Simulation summary

With r2SCAN meta-GGA, we obtain for TiWFe4 (F-43m, no. 216) a permittivity at 633 nm (ε1) of 2.4 and a permittivity at 633 nm (ε2) of 34.
Calculations on SrSb2Se4 (Cmcm) with r2SCAN+rVV10 yield an energy above hull of 62 meV/atom, a cohesive energy of 3.46 eV/atom, a density of 5.52 g/cm³ and a formation energy with spin-orbit coupling of -0.828 eV/atom.
Calculations on Sr2Pd3AgSb4 (P-4m2) with r2SCAN meta-GGA yield a states at the Fermi level per eV per atom of its element (Sr 4d) of 0.25, a states at the Fermi level per eV per atom of its element (Pd 4d) of 0.27, a states at the Fermi level per eV per atom of its element (Ag 4d) of 0.083, a states at the Fermi level per eV per atom of its element (Sb 5s) of 0.042 and a states at the Fermi level per eV per atom of its element (Sb 5p) of 0.47.
Calculations on Ti3Rh4Al8 (Fm-3m, no. 225) with r2SCAN meta-GGA yield a mean Bader basin volume (Ti) of 10.9 Å³, a mean Bader basin volume (Rh) of 31.5 Å³ and a mean Bader basin volume (Al) of 7.8 Å³.
Calculations on KAcZn2H8 (P-3, no. 147) with HSE06 hybrid DFT yield a calculated least direct gap of 4.17 eV, a calculated band gap with spin-orbit coupling of 4.06 eV and a calculated least direct gap with spin-orbit coupling of 4.06 eV.
Calculations on CsErMnBr6 (P312, no. 149) with r2SCAN+U+rVV10 yield a hole mass (in the ab plane) of 6.1 m_e and a hole mass (along c) of 13 m_e.
With r2SCAN meta-GGA, we obtain for ordered VW0.8Mo0.2 (P4/mmm, no. 123) a mean Bader charge (V) of 0.72 e, a mean Bader charge (W) of -0.75 e and a mean Bader charge (Mo) of -0.59 e.
Calculations on Sr8Mn3N9 (P21/c) with r2SCAN meta-GGA yield a largest spin moment within a sphere of 1.49 μB and a best other order less best altermagnet of -1.5 meV per magnetic atom.
Calculations on AgCuOTe (P4/nmm, no. 129) with HSE06 hybrid DFT yield a calculated band gap of 0.00 eV.
Calculations on TlMnRuO6 (P312, no. 149) with r2SCAN shifted to the HSE06 gap yield a calculated onset above band gap of 0.18 eV, an onset of direct absorption at 10 per μm of 2.22 eV, a direct absorption at 589 nm of 0.00 per μm and an efficiency of an ideal solar cell 0.5 μm thick by direct absorption of 17.2 %.
Calculations on K4As2Se5 (P21/c, no. 14) with r2SCAN+rVV10 yield an electron mass (at 13° from the normal to the ab plane) of 2.4 m_e, an electron mass (at 13° from a) of 5.1 m_e and an electron mass (along b) of 5.6 m_e.
Calculations on Na2Mn2Cl7 (C2/m, no. 12) with HSE06 hybrid DFT yield a calculated band gap of 1.20 eV.
With r2SCAN meta-GGA, we obtain for Y2CoB10 (Pbam, no. 55) an interband ε2 (3 eV) of 12 and an interband ε2 (5 eV) of 8.3.
With r2SCAN+rVV10, we obtain for CsLuFeS3 (Cmcm, no. 63) a mean electron mass of 3.00 electron masses.
Calculations on NbRhIrGa (I-4m2, no. 119) with r2SCAN meta-GGA yield an interband ε2 (3 eV) of 28 and an interband ε2 (5 eV) of 13.
With r2SCAN+rVV10 shifted to the HSE06 gap, we obtain for InBrCl2 (P-1) a refractive index at long wavelengths of 1.89, an electronic permittivity of 3.57, a refractive index at 589 nm of 1.94, a birefringence at long wavelengths of 0.054, a birefringence at 589 nm of 0.062 and a Abbe number of 28.